Simulation summary

Compound	System	Theory	Remark	Bader charge on Cu in the ground state [e]	Bader charge on Cu in the core-hole state, including the charge of the hole [e]
bare Cu(111)	surface Cu atom (bonded to 2 H and 9 Cu; 0.1 Å above the adsorbate-free surface's top heavy atom) beside the adsorbed product of the step SiH2* → SiH* + H* (earlier: SiH4 dissociates at its bond to H, then the fragment gives H to the face), coverage 1.14 per nm²	r2SCAN on r2SCAN+rVV10 geometries	the product may have lower forms	0.17	0.68